Computed values

| crystal | space group | theory | modulus of elasticity in shear [GPa] | elastic modulus [GPa] |
|---|---|---|---|---|
| Ti4Mo3Co | R-3m | DFT-r2SCAN | 35 | 97 |